Computed values

MgB (space group P63/mmc) / PET-OMAD-S (machine-learned potential) / volume: 13 Å³ per atom
In2Ga3P5 (space group R3m) / DFT (PBEsol) / volume: 22 Å³ per atom